Simulation summary

compound & space group & case & method & remark & result \\
\hline
YPdGa(001) slab & Pnma & film 15.0 angstroms in thickness & DFT-r2SCAN & - & electronic density of states near the Fermi level (within about 0.2 eV) 0.556 states/eV per atom \\
Sc$_2$CoAl$_3$(10$\bar{1}$0) slab & P6$_3$/mmc & film 13.6 angstroms in thickness & EV93 & - & calculated band gap E$_g$ 0.0 eV \\
MgAl$_2$B$_6$ & P6/mmm & - & r²SCAN+D4 & - & electronic density of states near the Fermi level (within about 0.2 eV) 0.084 states/eV per atom \\
Na2SrO2 & P-3m1 & (11-20) surface, 11.2 Å film & DFT (LDA) & - & E$_{vac}$ − E$_{VBM}$ 3.5 eV \\
YPSe & Cm & C incorporated on the P sublattice (site 1 of 2), 1-in-10 replacement & DFT-HSE06 & - & calculated largest spacing between adjacent energy levels near the Fermi level 0.249 eV; calculated occupied-unoccupied gap 0.000 eV \\
rhombohedral Bi & R-3m & - & optB88-vdW & doubtful & electronic density of states near the Fermi level (within about 0.4 eV) 0.170 states/eV per atom \\
RhZnSb(110) slab & F$\bar{4}$3m & film 4.3 angstroms in thickness & DFT-PBEsol & doubtful & electronic density of states near the Fermi level (within about 0.2 eV) 0.736 states/eV per atom \\
SrTe2 & I4/mcm & (100) surface, 3.5 Å film & PBEsol+D3 & - & calculated direct gap E$_g$,dir 0.727 eV \\
ScCuOS(100) slab & P4/nmm & film 10.8 angstroms in thickness & HISS & doubtful: the cells may differ in a second way, such as a distortion that only some of them made, so their differences needn't come from the stated change & E$_{vac}$ − E$_{VBM}$ 5.0 eV \\
MgHfZrPd & P4mm & - & DFT-r2SCAN & - & average volume per atom 20 A^3/atom \\
Mn$_3$SiC & I4/mcm & - & DFT-r2SCAN & - & electronic density of states near the Fermi level (within about 0.4 eV) 0.465 states/eV per atom; spin polarisation in the vicinity of the Fermi level -24.22 %; highest spin moment of any atom 3.213 Bohr magnetons \\
Hf$_3$S$_2$Se$_3$Te & Cm & neutral interstitial Te, relative to the pure elements, supercell of 27 atoms & rVV10 & - & E$_f$ 2.6 eV \\
2H-niobium(IV) sulfide & - & Re incorporated on the Nb sublattice, x_Re = 12.5% & r²SCAN+D3(BJ) & - & a-axis lattice constant 3.304 angstrom; unit-cell edge length c 11.98 angstrom; average distance from the dopant site to its 6 nearest neighbors 2.411 angstrom; lattice volume change on a per-atom basis -1.211 % \\
Fe$_2$AlGe & Pm$\bar{3}$m & Ga incorporated on the Ge sublattice (site 1 of 2), 1-in-8 replacement & DFT-r2SCAN & doubtful & spin polarisation in the vicinity of the Fermi level -24.51 %; total spin magnetic moment of the cell 3.998 Bohr magnetons; highest spin moment of any atom 1.213 Bohr magnetons \\
Ti$_2$Sn & - & thin film exposing the (10$\bar{1}$0) face, approximately 8 Å thick, with Si on the outermost Sn sites & WC & - & electron work function 4.0 eV \\
In$_3$As$_2$Sb(110) slab & Cmc2$_1$ & film 8.6 angstroms in thickness & DFT-HSE06 & - & calculated band gap E$_g$ 1.6 eV \\
ordered BaSe$_{0.5}$Te$_{0.5}$(010) slab & Pmmn & film 13.5 angstroms in thickness & DFT (LDA) & - & E$_{vac}$ − E$_{VBM}$ 4.2 eV \\
NaBeAs & P63/mmc & neutral As vacancy, 54-atom cell & DFT-PBEsol & - & total spin magnetic moment of the cell 0.926 Bohr magnetons; highest spin moment of any atom 0.029 Bohr magnetons \\
Mg$_5$CdSSe$_5$ & P31m & - & PBEsol+D3(BJ) & - & formation energy per atom -1.1 eV per atom \\
YAsO(100) slab & Imm2 & film 5.9 angstroms in thickness & SG4 & doubtful: the cell's symmetry or starting geometry may have kept it from a lower structure & electronic density of states near the Fermi level (within about 0.2 eV) 0.260 states/eV per atom \\
Li$_3$LaAs$_2$(10$\bar{1}$0) slab & P$\bar{3}$m1 & film 7.5 angstroms in thickness & HSE12s & - & electron affinity 3.0 eV \\
Zr$_2$TiSe$_6$ & P$\bar{3}$1m & - & r²SCAN+D3(BJ) & - & formation energy per atom -1.5 eV per atom \\
Cs$_2$BrClF$_2$ & I4mm & neutral vacant Br site, relative to the pure elements, supercell of 30 atoms & DFT-r2SCAN & - & E$_f$ 1.3 eV \\
CaAl$_2$Se$_4$ & I422 & - & WC & doubtful & hole eff. mass (directional harmonic avg.) 0.977 mₑ \\
LaYBi(100) slab & P4/nmm & film 9.2 angstroms in thickness & DFT-r2SCAN & - & surface energy γ 0.9 J m-2 \\
ordered Sn$_{0.5}$Ge$_{0.5}$ & R3m & - & vdW-DF2 & - & electronic density of states near the Fermi level (within about 0.4 eV) 0.075 states/eV per atom \\
SrAs$_2$S$_4$ & P1 & - & AM05 & - & formation energy per atom -0.6 eV per atom \\
YRhF6 & R-3 & neutral Rh vacancy, 32-atom cell & vdW-DF & - & calculated largest spacing between adjacent energy levels near the Fermi level 1.850 eV; calculated occupied-unoccupied gap 0.117 eV \\
NaLiB12C2 & Pm & - & DFT-r2SCAN & - & transverse acoustic velocity v$_T$ in polycrystalline form 8.784 km/s; elastic Debye temperature θ$_D$ 1452 K \\
MnFe$_3$Co$_2$(010) slab & Cmmm & film 11.9 angstroms in thickness & DFT-HSE06 & - & calculated band gap E$_g$ 0.0 eV \\
ZrTaAg & P4/nmm & - & DFT-r2SCAN & - & a-axis lattice constant 3.424 angstrom; unit-cell edge length c 9.836 angstrom; density 10.94 g/cm^3; ⟨d$_{NN}$⟩ 2.878 angstrom; separation of the closest pair of atoms 2.845 angstrom \\
AgNbRb2Se4 & Fddd & (100) slab, 6.0 Å thick & DFT-PBEsol & - & electron affinity 3.8 eV \\